revPBE+D3(BJ) gives ordered Si0.5Ge0.5O2 (P63mc) (remark: doubtful: the cell and its end members may not have kept one structure) a mixing enthalpy with respect to P63/mmc SiO2 and P63/mmc GeO2 of 8.540 meV atom⁻¹.
r2SCAN+D3(BJ) predicts that SiGe3O8 (P3m1) (remark: doubtful: the cell and its end members may not have kept one structure) has a mixing enthalpy with respect to P63/mmc SiO2 and P63/mmc GeO2 of 10.47 meV atom⁻¹.